With DFT-PBEsol, we obtain for perovskite BaTiO3 with 2 Sn for Ti in 8 formula units (one quasi-random cell, stress-free) (remark: not checked against measurements) a ΔE vs. 0.75 BaTiO₃ (perovskite) + 0.25 BaSnO₃ (perovskite) of -3.4 meV per formula unit.